[r2SCAN molecular dynamics] bixbyite In₂O₃(111) fluorinated with 3.4 bridging F per nm², recoil ejection of F from the surface, kick 25° from the outward normal at a random open azimuth to the F atom, which has 2 F-In bonds to the surface and is outermost, 1.78 nm² cell at 0 K, one trajectory after a recoil of 6.572 eV: force pulling the F back (at 7.82 fs) = 2.15 eV/Å, force pulling the F back (at 15.06 fs) = 2.51 eV/Å, force pulling the F back (at 24.56 fs) = 2.05 eV/Å, force pulling the F back (at 35.47 fs) = 1.31 eV/Å, force pulling the F back (at 49.54 fs) = 0.60 eV/Å, force pulling the F back (at 64.84 fs) = 0.30 eV/Å
[r2SCAN molecular dynamics] initially bare Mo(110), then modified (added F: 4.8 per nm²), recoil ejection of F from the surface, kick along the outward normal to the F atom, which has 3 F-Mo bonds to the surface and is outermost, 0.84 nm² cell at 0 K, one trajectory after a recoil of 5.613 eV (remark: the fragment may still share charge with the slab where its flight was stopped): force pulling the F back (at 7.32 fs) = 2.43 eV/Å, force pulling the F back (at 15.6 fs) = 2.41 eV/Å, force pulling the F back (at 23.72 fs) = 1.93 eV/Å, force pulling the F back (at 35.4 fs) = 1.20 eV/Å, force pulling the F back (at 49.33 fs) = 0.45 eV/Å, force pulling the F back (at 62.14 fs) = 0.16 eV/Å